Computed values

When PbCdSe2 (R-3m) is calculated with PBE, the calculated band gap is 0.5 eV.
In the lab, unstrained NiMn (L1_0, P4/mmm) shows a Debye temperature of 422 K (calorimetric, low-temperature specific heat). We ran SevenNet-0 (machine-learned potential) on NiMn (P4/mmm, No. 123) (constrained to the IrMn lattice) and found that its elastic constant C44 is 9.31 GPa, its Poisson's ratio (Hill average) is 0.440, its longitudinal speed of sound in a polycrystal is 4.001 km/s, its transverse speed of sound in a polycrystal is 1.307 km/s and its elastic Debye temperature is 188.5 K.